Computed values

* Si (Fd-3m), cleavage through a sheet of Ge on Si sites in the (111) plane, 7.8 Ge per nm² or 1 per primitive cell of the plane, neutral cell, cut between atomic planes 2.36 Å apart: HSE06 on r²SCAN geometries (remark: not checked against measurements) E_seg per Ge atom (bulk → relaxed cleavage surface, negative values weaken cohesion) -0.16 eV, relative shift of the relaxed separation work from the pure-crystal value -6.4 %, ideal work of separation to form two relaxed surfaces 3.00 J/m^2
* fluorinated monoclinic ZrO2(-111), with 18.0 F per nm², ligand transfer F* + NbCl5 → Cl* + NbFCl4, which hands Cl to a top Zr atom (originally bonded to 5 F and 3 O), 1.33 nm² cell: rev-vdW-DF2//r²SCAN+rVV10 (remark: r2SCAN+rVV10 missed its lab check on barriers; a higher saddle may lie on the way; other bonds change too; the product has a lower form; the starting site has a lower form; the surface is metastable, as it has a lower form) overall activation barrier including product desorption (maximum energy increase from any state to a subsequent one) 1.52 eV
* reaction [CH3][N]1[SiH]2[N]([CH3])[C]12[CH3]* → cyclo[C(CH3)(NCH3)N(CH3)SiH]* on Ni/Si-terminated NiSi(010) (axes b < a < c): harmonic transition-state theory on optB88-vdW//rev-vdW-DF2 (remark: the same calculation in rev-vdW-DF2 missed its lab check on barriers; it probably has a faster way to split; further bonds break past the saddle) log10(k_rev/s⁻¹) at 300 °C 13.1, log10 γ at 300 °C, γ = reaction probability per gas-surface collision 0.0
* outward F diffusion at the Si-terminated (112) surface of tetragonal WSi₂, 4.8 F/nm² adlayer (4/cell), weakest-bound atom, 2.15–4.3 Å deep → subsurface ≤ 2.15 Å deep, most stable site of each range, rest on the surface: r²SCAN+rVV10 + harmonic transition-state theory on rescaled rev-vdW-DF2 geometries and vibrations (remark: not checked against measurements; metastable, as a structure with a displaced host atom lies lower) rate constant at 200 °C expressed as log₁₀(k/s⁻¹) 2.4, rate constant at 300 °C expressed as log₁₀(k/s⁻¹) 4.2, rate constant at 400 °C expressed as log₁₀(k/s⁻¹) 5.6
* otherwise adsorbate-free AlAs(110) surface, reaction Ga(C2H5)2* → GaC2H5* + H* + C2H4(g) (β-hydride elimination; the group's β H atom goes to a surface Al atom that is three or more bonds from its site) at two bonded surface atoms (Al-H and As-Ga(C2H5)2), 1.36 nm² slab cell: transition-state theory on r²SCAN+rVV10 (remark: not checked against measurements; the products lie above the transition state) log10 of the rate coefficient for crossing the barrier, in s⁻¹, at 400 °C 4.1, log10 of the rate coefficient for crossing the barrier, in s⁻¹, at 550 °C 5.7, log10 of the rate coefficient for crossing the barrier, in s⁻¹, at 700 °C 6.8
* indium(III) phosphide (InP) (F4̄3m), F_i at the 90° P-core Shockley partial, Burgers vector 1/6⟨112⟩, line along ⟨110⟩, glide plane (111), core structure: glide set, with the double-period reconstruction, one defect per 16.7 Å of line: r2SCAN (remark: this method missed its lab check in Si; includes the potential of a charged line, which depends on the cell) segregation energy to the dislocation for charge state -1, sign chosen so that positive means attraction 0.81 eV
* ligand-exchange pathway from HfF₄ + SnCl₄ to HfClF₃ + SnCl₃F in the gas phase: transition-state theory with Eckart tunneling on CCSD(T)//ωB97X-D3(BJ) (remark: not checked against measurements; overstated, as the saddle lies below the reactants; its basis overbinds saddles with such heavy atoms, so the barrier is probably too low) log₁₀ of the second-order rate constant (cm³ molecule⁻¹ s⁻¹) in the infinite-pressure limit at 100 °C -15.8, log₁₀ of the second-order rate constant (cm³ molecule⁻¹ s⁻¹) in the infinite-pressure limit at 200 °C -14.2, log₁₀ of the second-order rate constant (cm³ molecule⁻¹ s⁻¹) in the infinite-pressure limit at 300 °C -13.6, log₁₀ of the second-order rate constant (cm³ molecule⁻¹ s⁻¹) in the infinite-pressure limit at 400 °C -13.6
* clean AlN(101̄0) slab, surface Al atom (bonded to 3 N, and to B of the adsorbate; level with the adsorbate-free surface's top heavy atom) beside reacted B2H6 (rearranged), surface coverage 1.08 nm⁻²: r²SCAN ΔSCF on r²SCAN+rVV10 geometries (remark: its lab check passed, but had no case like this; other products may be lower) Al 2p3/2 binding energy shift relative to the substrate peak 1.41 eV, initial-state component of the Al 2p3/2 binding energy shift with respect to the substrate line 1.25 eV, Al 2p3/2 final-state shift vs. the substrate line 0.16 eV
* monoclinic hafnia (P2₁/c), Li–N defect pair (Liᵢ–N_O), charge -1, spin 1/2, on the O site with 4 Hf at a mean 2.20 Å, about C1 symmetry, nucleus: Hf with 7 O at 2.11 to 2.26 Å and 1 Li at 2.80 Å, with the most spin: HSE06 (remark: this charge is never the stable one) local spin population from Voronoi analysis 0.230 electrons, s-orbital spin population in the atom's PAW sphere 0.001 electrons, PAW-sphere p spin population of the atom 0.003 electrons, N_d↑ − N_d↓ in the atom's PAW sphere 0.208 electrons
* β-Ga2O3 (C2/m), Al on Ga's site next to Zn on Ga's site, charge 0, spin 1/2, on the Ga site with 4 O at a mean 1.84 Å and the Ga site with 6 O at a mean 2.00 Å, about C1 symmetry, nucleus: Ga with 4 O at 1.83 to 1.87 Å, 3.26 Å from the atom with the most spin: HSE06 (remark: the isotropic part lacks core polarization) gallium-69 hyperfine parameter along the principal axis of weakest coupling -22.4 MHz, intermediate-magnitude principal value of the ⁶⁹Ga hyperfine tensor -23.8 MHz, ⁶⁹Ga principal hyperfine coupling constant (largest in magnitude) -24.3 MHz
* gallium zinc oxide (amorphous, 1 Ga per 5 Zn), O atom (bonded to 2 Ga and 1 Zn; 2.55 Å from the defect) at an O vacancy with one H 2.5 Å away (charge -1; as H on metal; the missing O was bonded to 1 Ga and 3 Zn; the metals nearest to the vacant site are Ga at 1.6 Å, Zn at 1.6 Å, Zn at 1.7 Å, Zn at 2.5 Å and Ga at 3.2 Å): r2SCAN (remark: such values missed their lab check; a learned potential made the glass; metals trap two of the electrons, and in HSE06 such forms are almost never as stable as charge +1) ¹⁷O quadrupolar coupling constant C_Q 5.36 MHz, EFG tensor asymmetry 0.62
* aqueous cleavage of the Si-O bond of SiF-O at a corner of the prism Si6O9, on the edge between its two triangles, whose other corners bear H (a cluster model of SiO2) by water, competing associative path, not the lowest found, 3 extra explicit waters, pure water: r²SCAN-D4/SMD//B3LYP-D4 (remark: this method missed its lab check) overall free-energy barrier ΔG‡ (25 °C, largest climb from the reactants or any earlier minimum) 54.7 kJ mol⁻¹
* gaseous CuBr, name: copper monobromide: ωB97M-V//ωB97X-D3(BJ) electron affinity (adiabatic) 1.31 eV
* InGaZnO₄ in a low-density amorphous state at 4.75 g/cm³, O atom (bonded to 2 Ga and 1 Zn; to 2 Ga and 2 Zn without the defect; 3.39 Å from the defect) at two interstitial H from a split H2 (charge 0; as one H on metal and a hydroxyl; the metals nearest to either H are Zn at 1.6 Å, Ga at 2.5 Å, Zn at 2.5 Å, Ga at 3.2 Å and In at 3.7 Å): LAK on r²SCAN geometries (remark: such values missed their lab check; a learned potential made the glass) ¹⁷O quadrupolar coupling constant C_Q 4.00 MHz
* beta-silicon nitride (P6₃/m), Ti–Mg defect pair (Ti_Si–Mg_Si), charge -1, spin 1/2, about C1 symmetry, nucleus: N with 3 Si at 1.73 to 1.77 Å, 2.85 Å from the atom with the most spin: HSE06 isotropic part of the nitrogen-14 hyperfine tensor 5.80 MHz, dipolar hyperfine coupling T of ¹⁴N (A∥ = A_iso + 2T) 4.71 MHz, C_Q(¹⁴N) -1.52 MHz, asymmetry parameter of the electric-field-gradient (EFG) tensor 0.10, local spin population from Voronoi analysis 0.081 electrons, s-orbital spin population in the atom's PAW sphere 0.003 electrons
* tantalum monocarbide (TaC) (Fm3̄m), substitutional Cr impurity at the Ta site (Cr_Ta), chemical potentials bounded by the elemental phases or spontaneous vacancy formation, competing compounds not considered: optB86b-vdW on r²SCAN geometries (remark: not checked against measurements) heat of solution of bulk chromium at the Ta-rich limit 0.96 eV, heat of solution of bulk chromium at the C-rich limit 0.37 eV
* otherwise Cl-covered Ge(001)-2×1, reaction BCl3(g) → BCl2* + Cl* (dissociative adsorption) at the two atoms of one dimer (bare Ge and bare Ge), 2.56 nm² cell: HSE06-D3(BJ)//r²SCAN+rVV10 with a ωB97M-V cluster correction (remark: not checked against measurements) reactant adsorption energy (negative if bound) -0.65 eV, reaction energy with the separated reactants as the zero of energy, to the product -1.26 eV
* hydroxylated anatase TiO2(001), with 4.7 terminal OH per nm², Ti atom (in C2H7O3Ti; bonded to 3 O, and to 2 O of the surface) of the adsorbed product of the step O-Ti(OMe)3* + H2O → O-Ti(OH)(OMe)2* + MeOH (earlier: Ti(OMe)4 monomer binds at O-H and loses OMe as MeOH), coverage 0.78 per nm²: HSE06 ΔSCF on r²SCAN+rVV10 geometries (remark: not checked against measurements; the real surface's full reconstruction is left out; the product may have lower forms; less sure for a transition metal in a compound) core-level Ti 2p3/2 binding-energy shift (relative to Ti bonded to 4 O in gaseous Ti(OMe)4) 0.48 eV
* bare Mo(110) surface, ordered monolayer of the phosphonic acid C6H2F5O3P (R-PO(OH)2 → RPO3H* + ½ H2, R = pentafluorophenyl), areal density 4.09 nm⁻², 2-molecule supercell: rev-vdW-DF2 (remark: this kind of calculation missed its lab check; such changes were mostly too negative) work function change upon coating -0.79 eV
* phosphorus-substituted Al₀.₆₇Sc₀.₃₃N in the wurtzite structure at an anion-site concentration of 4.17%, zero stress, single Al₃₂Sc₁₆P₂N₄₆ SQS, lowest-energy unconstrained switching path found, 48 f.u. reversed: r²SCAN+rVV10 (remark: not checked against measurements) switching barrier E_b 62.6 meV per formula unit
* dinickel silicide (Ni₂Si) (Pnma), Taᵢ diffusion, c > a > b: r2SCAN q_Bader(Ta) at the transition state 1.17 e, μ(Ta) at the transition state 0 μB, defect relaxation volume in the saddle-point configuration 29.9 Å³, shortest Ta–Ni separation in the transition-state geometry 2.32 Å, shortest Ta–Si separation in the transition-state geometry 2.41 Å
* gaseous Hdmpd, name: 2,4-dimethyl-1,3-pentadiene: binary-encounter-Bethe (BEB) theory on G0W0 levels//ωB97X-D3(BJ) (remark: not checked against measurements) total ionisation cross section σ_ion for 10 eV electrons 0.270 Å², total ionisation cross section σ_ion for 12 eV electrons 0.931 Å², total ionisation cross section σ_ion for 15 eV electrons 2.69 Å², total ionisation cross section σ_ion for 20 eV electrons 7.03 Å², total ionisation cross section σ_ion for 30 eV electrons 13.3 Å², total ionisation cross section σ_ion for 50 eV electrons 18.3 Å²
* argutite (germania), F–As defect pair (F_O–As_Ge), charge +1, spin 1/2, about Cs symmetry, nucleus: F with 2 Ge at 1.92 to 1.98 Å, part of the defect, 2.25 Å from the atom with the most spin: r²SCAN on HSE06 geometries (remark: this charge is never the stable one; in a test radical the isotropic part was over 25% off the all-electron value) isotropic ¹⁹F hyperfine coupling constant 536 MHz, ¹⁹F axial hyperfine parameter (A∥ − a_iso)/2 94.2 MHz
* amorphous In-Ga-Zn-O (In:Ga:Zn = 1:3:6), O atom (bonded to 1 Ga and 2 Zn; 4.00 Å from the defect) at interstitial H (charge +1; as a hydroxyl; nearest metals Zn at 2.4 Å, Zn at 2.4 Å, Zn at 2.5 Å, Ga at 2.6 Å and Zn at 2.6 Å): r2SCAN (remark: not checked against measurements; a learned potential made the glass; without the cell's charged background, about 0.2 eV higher per unit of positive charge; with the core hole its sign may differ) O 1s BE shift (initial state only) vs. mean O BE of the defect-free film -0.38 eV, O 1s binding energy shift in the initial-state approximation, relative to the same atom without the defect -0.18 eV